First-principles data

compound	system	theory	remark	C_Q(¹⁷O) [MHz]
amorphous In-Ga-Zn-O (In:Ga:Zn = 3:1:2)	O atom (bonded to 3 In and 1 Ga; 3.76 Å from the defect) at an O vacancy (charge +2; the missing O was bonded to 2 In, 1 Ga and 1 Zn; nearest metals In at 2.1 Å, In at 2.3 Å, Ga at 2.4 Å, Zn at 2.9 Å and Ga at 3.3 Å)	LAK on r2SCAN geometries	such values missed their lab check; a learned potential made the glass; includes a lasting rearrangement of the glass	2.93
amorphous InGaZnO4 (cooled at 3 K/ps)	O atom (bonded to 1 Ga and 3 Zn; 3.99 Å from the defect) at an O vacancy holding two H (charge +2; as one H on metal and a hydroxyl; the missing O was bonded to 2 In, 1 Ga and 1 Zn; nearest metals Ga at 1.9 Å, Zn at 2.1 Å, In at 2.3 Å, In at 2.5 Å and Zn at 3.3 Å)	HSE06 on r2SCAN geometries	such values missed their lab check; a learned potential made the glass	2.45